Mg2La2ZnCdIn2 (space group P-4m2) / PBEsol / mixing energy relative to MgLaZnIn and MgLaCdIn in the F-43m structure: 0.309 meV atom⁻¹